First-principles data

1. dissociative electron attachment to gas-phase ZrOI₂ yielding O⁻ and ZrI₂: CCSD(T)//ωB97X-D3(BJ) (remark: not checked against measurements) thermochemical threshold energy at 0 K 6.36 eV
2. fluorine incorporated in place of oxygen in an amorphous oxide of In, Ga and Zn in the atomic ratio 4:2:3, O site originally coordinated by Ga (1.83 Å), Zn (2.03 Å) and In (2.18 Å), E_F at the CBM, referenced to ½F₂ and ½O₂: HSE06 (relaxed in HSE06) (remark: a learned potential made the glass; not checked against measurements; one site in one model) formation energy (charge +1) -1.05 eV, formation energy (charge -1) 1.03 eV
3. wurtzite-structure GaN containing 16.7 at.% calcium and 16.7 at.% silicon relative to total cations, (0001) epitaxial film, -2% biaxial strain, alloy modeled by one Ga₃₂Ca₈Si₈N₄₈ SQS: r2SCAN (remark: not checked against measurements) lattice constant a 3.176 Å, lattice constant c 5.288 Å
4. single fluorine atom substituted into the iridium lattice 1.8 Å beneath the (100) face: rev-vdW-DF2 (remark: the real surface reconstructs, unlike this one) height of F above the clean surface's top atoms -2.36 Å, displacement of F from the lattice site 0.58 Å, distance from F to the nearest Ir 2.31 Å, Bader charge of F -0.63 e, largest displacement of a host atom 0.12 Å